Simulation summary

With LAK with a full core hole on r2SCAN geometries, we obtain for an O atom (neighbours In at 2.09 Å (which has 5 O), In at 2.18 Å (6 O), In at 2.21 Å (5 O), Zn at 2.25 Å (4 O)) in a-In–Ga–Zn–O with cation ratio In:Ga:Zn = 5:1:6 (defect-free quenched model 3 in its rearranged, lower-energy state, convolved with a 1 eV broadening function, energy axis calibrated on the observed ZnO peak) (remark: not checked against measurements; a learned potential made the glass) an O K-edge absorption cross section at the 1st of 3 peaks of 1.13 Mb, an O K-edge absorption cross section at the 2nd of 3 peaks of 0.65 Mb and an O K-edge NEXAFS cross section at the 3rd of 3 maxima of 0.37 Mb.
Calculations on an O atom (of a hydroxyl; neighbours Ga at 1.94 Å (which has 4 O), Zn at 2.06 Å (4 O); H at 0.972 Å; 0.97 Å from the defect) at interstitial H (charge +1; as a hydroxyl; nearest metals Ga at 2.4 Å, Zn at 2.7 Å, Zn at 2.8 Å, Zn at 2.9 Å and Ga at 3.0 Å) in amorphous In-Ga-Zn oxide (In:Ga:Zn = 3:1:1) (1 eV broadening, energy scale calibrated to ZnO's measured peak) with LAK with a full core hole on r2SCAN geometries (remark: not checked against measurements; a learned potential made the glass) yield an O K-edge absorption cross section at the 1st of 3 peaks of 1.31 Mb, an O K-edge absorption cross section at the 2nd of 3 peaks of 1.30 Mb and an O K-edge NEXAFS cross section at the 3rd of 3 maxima of 0.54 Mb.
With r2SCAN with a full core hole, we obtain for an O atom (neighbours Ga at 1.84 Å (which has 4 O), Ga at 1.87 Å (4 O), In at 2.09 Å (5 O)) in a-In–Ga–Zn–O with cation ratio In:Ga:Zn = 1:3:6 (non-defective cell, melt-quench realization 2, spectrum broadened by 1 eV, photon energies calibrated using the experimental ZnO peak) (remark: not checked against measurements; a learned potential made the glass) an O K-edge absorption cross section at the 1st of 3 peaks of 0.98 Mb, an O K-edge absorption cross section at the 2nd of 3 peaks of 1.26 Mb and an O K-edge NEXAFS cross section at the 3rd of 3 maxima of 0.35 Mb.
Calculations on an O atom (neighbours In at 2.08 Å (which has 5 O), In at 2.13 Å (5 O), In at 2.13 Å (6 O)) in amorphous In-Ga-Zn oxide (In:Ga:Zn = 2:2:1) (defect-free, quenched sample 1, 1 eV broadening, energy scale calibrated to ZnO's measured peak) with r2SCAN with half a core hole (remark: not checked against measurements; a learned potential made the glass) yield an O K-edge absorption cross section at the 1st of 2 peaks of 1.00 Mb and an O K-edge absorption cross section at the 2nd of 2 peaks of 0.79 Mb.
With r2SCAN with a full core hole, we obtain for an O atom (neighbours In at 2.06 Å (which has 6 O), In at 2.09 Å (5 O), In at 2.13 Å (6 O)) in melt-quenched amorphous InGaZnO$_4$ (quench rate 3 K/ps) (non-defective cell, melt-quench realization 4, spectrum broadened by 1 eV, photon energies calibrated using the experimental ZnO peak) (remark: not checked against measurements; a learned potential made the glass) an O K-edge absorption cross section at the 1st of 3 peaks of 0.85 Mb, an O K-edge absorption cross section at the 2nd of 3 peaks of 0.84 Mb and an O K-edge NEXAFS cross section at the 3rd of 3 maxima of 0.44 Mb.
With r2SCAN with half a core hole, we obtain for an O atom (neighbours Zn at 1.88 Å (which has 4 O), Ga at 1.90 Å (4 O), Zn at 1.96 Å (4 O), Zn at 2.04 Å (4 O)) in a-In–Ga–Zn–O with cation ratio In:Ga:Zn = 5:1:3 (non-defective cell, melt-quench realization 2, spectrum broadened by 1 eV, photon energies calibrated using the experimental ZnO peak) (remark: not checked against measurements; a learned potential made the glass) an O K-edge absorption cross section at the 1st of 2 peaks of 1.31 Mb and an O K-edge absorption cross section at the 2nd of 2 peaks of 0.48 Mb.
With LAK with a full core hole on r2SCAN geometries, we obtain for an O atom (neighbours Ga at 2.05 Å (which has 5 O), In at 2.11 Å (5 O), In at 2.24 Å (6 O), In at 2.29 Å (6 O)) in a-In–Ga–Zn–O with cation ratio In:Ga:Zn = 4:1:1 (non-defective cell, melt-quench realization 1, spectrum broadened by 1 eV, photon energies calibrated using the experimental ZnO peak) (remark: not checked against measurements; a learned potential made the glass) an O K-edge absorption cross section at the 1st of 2 peaks of 1.12 Mb and an O K-edge absorption cross section at the 2nd of 2 peaks of 0.74 Mb.
Calculations on an O atom (neighbours Zn at 2.08 Å (which has 4 O), Zn at 2.12 Å (5 O), In at 2.15 Å (6 O), In at 2.18 Å (6 O)) in a-In–Ga–Zn–O with cation ratio In:Ga:Zn = 1:1:4 (non-defective cell, melt-quench realization 2, spectrum broadened by 1 eV, photon energies calibrated using the experimental ZnO peak) with r2SCAN with half a core hole (remark: not checked against measurements; a learned potential made the glass) yield an O K-edge absorption cross section at the 1st of 3 peaks of 1.07 Mb, an O K-edge absorption cross section at the 2nd of 3 peaks of 0.84 Mb and an O K-edge NEXAFS cross section at the 3rd of 3 maxima of 0.88 Mb.
With r2SCAN with a full core hole, we obtain for an O atom (neighbours In at 2.15 Å (which has 5 O), In at 2.16 Å (5 O), In at 2.30 Å (6 O), In at 2.33 Å (6 O); 1.95 Å from the defect) at an O vacancy (charge +2; the missing O was bonded to 4 In; nearest metals In at 2.0 Å, In at 2.2 Å, In at 2.3 Å, In at 3.0 Å and Ga at 3.2 Å) in amorphous indium gallium oxide with an atomic In:Ga ratio of 3:1 (1 eV line broadening, absolute energy scale set by the measured peak of ZnO) (remark: not checked against measurements; a learned potential made the glass) an O K-edge absorption cross section at the 1st of 4 peaks of 1.15 Mb, an O K-edge absorption cross section at the 2nd of 4 peaks of 0.79 Mb, an O K-edge NEXAFS cross section at the 3rd of 4 maxima of 0.37 Mb and a cross section at the 4th of 4 maxima in the O K-edge XANES of 0.42 Mb.
With r2SCAN with half a core hole, we obtain for an O atom (neighbours Ga at 1.86 Å (which has 5 O), Zn at 1.87 Å (4 O), In at 2.05 Å (5 O); 2.51 Å from the defect) at an O vacancy (charge +2; the missing O was bonded to 2 In and 2 Zn; nearest metals Zn at 2.2 Å, Zn at 2.4 Å, In at 2.5 Å, In at 2.7 Å and Ga at 2.9 Å) in a-In–Ga–Zn–O with cation ratio In:Ga:Zn = 2:1:1 (1 eV line broadening, absolute energy scale set by the measured peak of ZnO) (remark: not checked against measurements; a learned potential made the glass; includes a lasting rearrangement of the glass) an O K-edge absorption cross section at the 1st of 4 peaks of 0.77 Mb, an O K-edge absorption cross section at the 2nd of 4 peaks of 1.06 Mb, an O K-edge NEXAFS cross section at the 3rd of 4 maxima of 0.71 Mb and a cross section at the 4th of 4 maxima in the O K-edge XANES of 0.63 Mb.
Calculations on an O atom (neighbours Zn at 1.94 Å (which has 4 O), Zn at 1.96 Å (4 O), Zn at 1.99 Å (5 O), Zn at 2.32 Å (5 O)) in amorphous indium zinc oxide with an atomic In:Zn ratio of 1:3 (non-defective cell, melt-quench realization 4, spectrum broadened by 1 eV, photon energies calibrated using the experimental ZnO peak) with r2SCAN with half a core hole (remark: not checked against measurements; a learned potential made the glass) yield an O K-edge absorption cross section at the 1st of 2 peaks of 1.20 Mb and an O K-edge absorption cross section at the 2nd of 2 peaks of 0.80 Mb.
Calculations on an O atom (neighbours Ga at 1.85 Å (which has 5 O), Ga at 1.85 Å (5 O), Ga at 1.96 Å (5 O)) in amorphous Ga2O3 (defect-free, quenched sample 2, 1 eV broadening, energy scale calibrated to ZnO's measured peak) with LAK with a full core hole on r2SCAN geometries (remark: not checked against measurements; a learned potential made the glass) yield an O K-edge absorption cross section at the 1st of 3 peaks of 1.10 Mb, an O K-edge absorption cross section at the 2nd of 3 peaks of 0.73 Mb and an O K-edge NEXAFS cross section at the 3rd of 3 maxima of 0.47 Mb.
Calculations on an O atom (of a hydroxyl; neighbours In at 2.13 Å (which has 6 O), In at 2.25 Å (6 O), In at 2.34 Å (6 O); H at 1.008 Å; 1.01 Å from the defect) at interstitial H (charge +1; as a hydroxyl; nearest metals Zn at 2.2 Å, In at 2.6 Å, In at 2.7 Å, In at 2.8 Å and In at 2.9 Å) in a-In–Ga–Zn–O with cation ratio In:Ga:Zn = 10:1:1 (1 eV line broadening, absolute energy scale set by the measured peak of ZnO) with LAK with a full core hole on r2SCAN geometries (remark: not checked against measurements; a learned potential made the glass) yield an O K-edge absorption cross section at the 1st of 2 peaks of 0.84 Mb and an O K-edge absorption cross section at the 2nd of 2 peaks of 1.13 Mb.
Calculations on an O atom (neighbours Zn at 1.95 Å (which has 5 O), Zn at 1.96 Å (4 O), Zn at 2.07 Å (4 O), In at 2.20 Å (4 O); 3.38 Å from the defect) at an O vacancy (charge 0; the missing O was bonded to 2 In and 2 Zn; nearest metals Zn at 1.7 Å, In at 1.7 Å, In at 2.3 Å, Zn at 3.0 Å and Ga at 3.5 Å) in a-In–Ga–Zn–O with cation ratio In:Ga:Zn = 1:1:2 (1 eV line broadening, absolute energy scale set by the measured peak of ZnO) with r2SCAN with half a core hole (remark: not checked against measurements; a learned potential made the glass; the structure isn't a minimum in HSE06) yield an O K-edge absorption cross section at the 1st of 2 peaks of 1.52 Mb and an O K-edge absorption cross section at the 2nd of 2 peaks of 0.60 Mb.
With r2SCAN with a full core hole, we obtain for an O atom (neighbours Ga at 1.80 Å (which has 4 O), Ga at 1.96 Å (5 O), In at 2.05 Å (7 O)) in amorphous indium gallium oxide with an atomic In:Ga ratio of 1:1 (non-defective cell, melt-quench realization 1, spectrum broadened by 1 eV, photon energies calibrated using the experimental ZnO peak) (remark: not checked against measurements; a learned potential made the glass) an O K-edge absorption cross section at the 1st of 3 peaks of 1.10 Mb, an O K-edge absorption cross section at the 2nd of 3 peaks of 0.67 Mb and an O K-edge NEXAFS cross section at the 3rd of 3 maxima of 0.80 Mb.
Calculations on an O atom (neighbours Ga at 1.81 Å (which has 5 O), Zn at 2.01 Å (4 O), In at 2.09 Å (6 O), In at 2.48 Å (6 O)) in amorphous In-Ga-Zn oxide (In:Ga:Zn = 3:1:2) (defect-free, quenched sample 2, 1 eV broadening, energy scale calibrated to ZnO's measured peak) with r2SCAN with a full core hole (remark: not checked against measurements; a learned potential made the glass) yield an O K-edge absorption cross section at the 1st of 5 peaks of 0.86 Mb, an O K-edge absorption cross section at the 2nd of 5 peaks of 0.94 Mb, an O K-edge NEXAFS cross section at the 3rd of 5 maxima of 0.85 Mb, a cross section at the 4th of 5 maxima in the O K-edge XANES of 0.58 Mb and a cross section at the 5th of 5 maxima in the O K-edge XANES of 0.42 Mb.